Simulation summary

Crystal; Space group; System; Theory; Remark; Result
Al₂O₃/Ge(001) interface; -; "added N atom (bonded to 3 Ge at 1.90 to 1.92 Å; 1.2 Å into the Ge from the interface) at a Ge dangling bond (backed by three Ge) with N in place of the Ge (charge -2; 1.2 Å into the Ge from the interface) in a stack"; DFT-HSE06; one small model of the interface; nitrogen partial atomic charge (IAO scheme, ground state) -0.85 e
ZnTe (F-43m) at 6.25% N occupancy of the Te site (1.1×10²¹ N atoms per cm³); -; periodic array of neutral dopants, at the undoped r2SCAN+rVV10 lattice, no spin-orbit coupling; HSE06 on r2SCAN geometries; not checked against measurements; "conduction valley offset ΔEL from the band edge (undoped host) 0.398 eV; change in L-valley energy upon doping, measured from the conduction band edge 0.511 eV"
reaction Si2H6* → SiH3SiH2* + H* on Si-terminated PtSi(011) (axes b < a < c) precovered with 3.8 CH3 per nm²; -; 1.58 nm² cell; harmonic transition-state theory on RPBE//rev-vdW-DF2; the reactant is unbound in this method, so this means little; "200 °C forward rate constant, log10(k/s⁻¹) 8.6; 300 °C forward rate constant, log10(k/s⁻¹) 9.2; 400 °C forward rate constant, log10(k/s⁻¹) 9.6"
the gas-phase protolysis BCl2I + HI → BClI2 + HCl; -; -; transition-state theory with Eckart tunneling on PBE0-D3(BJ)//ωB97X-D3(BJ); the same calculation in ωB97M-V missed its lab check on rates; "log10 of the high-pressure-limit rate constant (cm³ molecule⁻¹ s⁻¹) at 100 °C -24.8; log10 of the high-pressure-limit rate constant (cm³ molecule⁻¹ s⁻¹) at 200 °C -22.4; log10 of the high-pressure-limit rate constant (cm³ molecule⁻¹ s⁻¹) at 300 °C -20.7; log10 of the high-pressure-limit rate constant (cm³ molecule⁻¹ s⁻¹) at 400 °C -19.5"
the reaction AlF3* → AlF2* + F* on Al/Ru-terminated RuAl(110); -; -; harmonic transition-state theory on optB88-vdW//rev-vdW-DF2; the same calculation in rev-vdW-DF2 missed its lab check on barriers; "200 °C forward rate constant, log10(k/s⁻¹) 6.9; 300 °C forward rate constant, log10(k/s⁻¹) 8.0; 400 °C forward rate constant, log10(k/s⁻¹) 8.8; log10 of the reverse reaction rate per site in s⁻¹ at unit coverages and 300 °C 11.1; base-10 logarithm of the reactive sticking coefficient at 300 °C 0.0"
yttrium-doped HfO₂, antipolar orthorhombic phase (Pbca), 6.25% of cation sites doped, 1.56% of oxygen sites vacant as compensation; -; clamped to the polar phase's (001) plane at -3% biaxial strain, in its own lowest orientation, one quasi-random Hf30Y2O63 cell; DFT (LDA); not checked against measurements; "shortest edge length of the pseudo-cubic unit cell 4.843 Å; intermediate axis length of the pseudocubic unit cell 5.038 Å; longest pseudocubic lattice constant 5.244 Å"
hexagonal La2O3; P-3m1; Sr on La's site next to Zr on La's site, charge 0, atom: Sr with 7 O at 2.42 to 2.97 Å, part of the defect; HSE06 ΔSCF on r2SCAN geometries; such values missed their lab check, which had only other elements; ΔEB(Sr 3d) relative to Sr_La (q = -1) 0.29 eV
wurtzite GaN; P6₃mc; Cd(Ga)-Fᵢ pair, charge -1, spin 1/2, about C1 symmetry, nucleus: Ga with 4 N at 1.88 to 1.95 Å, 1.88 Å from the atom with the most spin; r2SCAN on HSE06 geometries; -; "⁶⁹Ga quadrupolar coupling constant CQ 16.6 MHz; N↑ − N↓ in the atom's Voronoi cell -0.001 electrons"